With DFT (PBEsol), we obtain for monoclinic CrNi₃Pt [C2/m] a cell volume per atom of 11.5 Å^3/atom.
Calculations on the point defect Rh_Cu in chalcopyrite copper indium telluride (1 in 8) with HSE06 hybrid DFT (remark: doubtful: it includes the strain energy of another functional's geometry) yield an energy of substitution of 1.42 eV.
Calculations on hexagonal CScSnZr [P6₃mc] with DFT (PBEsol) yield a c33 of 220.6 GPa, a c44 of 75.43 GPa, a Poisson's ratio (Voigt–Reuss–Hill average) of 0.220, a polycrystalline longitudinal sound velocity of 6.021 km s⁻¹, a polycrystalline shear wave velocity of 3.609 km s⁻¹ and a Debye temperature (elastic) of 456.6 K.
With DFT (PBEsol), we obtain for tetragonal Ca₆O₂SiSn [P4/mmm] an energy of mixing ΔE_mix (reference states: Ca₃SnO and Ca₃SiO, both in space group Pm-3m) of 3.043 meV atom⁻¹.
With MS1, we obtain for the point defect Br_Te (next to 3 Bi) in a sheet of BiSbSeTe₂ (25% Br) (remark: doubtful) a vacuum work function of 4.10 eV.
With SOGGA, we obtain for the (100) surface of PdAgF4 [C2/m] (14.3 Å film) an average DOS within approximately ±0.2 eV of the Fermi level of 0.401 states/eV per atom.
With r2SCAN meta-GGA, we obtain for the point defect Ta_Nb (site 1 of 2) in hexagonal niobium carbide [P6₃/mmc] (1 in 24) an average DOS within approximately ±0.4 eV of the Fermi level of 0.370 states/eV per atom.
With HSE06 hybrid DFT, we obtain for monoclinic Ga₂InP₂Sb (010) [Cm] (6.2 Å film) an IP of 5.50 eV.
Calculations on SnZnSe2 [P63mc] with DFT-LDA yield a hole effective mass (harmonic mean over directions) of 0.354 mₑ.
Calculations on the point defect F_O in rhombohedral La₂O₆RuSr [R-3] (1 in 24) with N12-SX yield a M_tot per cell of 7 Bohr magnetons and a maximum site-projected spin moment of 1.587 Bohr magnetons.
With HSE06 hybrid DFT, we obtain for Ni substituting for Co (site 4 of 4) in IrCo2 [P-3m1] (12.5% Ni) (remark: not the ground state; doubtful: the cells may be in different spin or electronic states, so their differences needn't come from the stated change) an average DOS within approximately ±0.4 eV of the Fermi level of 0.467 states/eV per atom, a spin polarization near the Fermi level of -23.85 % and a maximum site-projected spin moment of 2.334 Bohr magnetons.
With HSE06 hybrid DFT, we obtain for orthorhombic distrontium cerate (100) [Pbam] (12.1 Å film) an average distance from each atom to its closest neighbor of 2.281 angstrom, a height difference between the highest and lowest nuclei in the film of 11.34 angstrom and a minimum interatomic distance of 2.053 angstrom.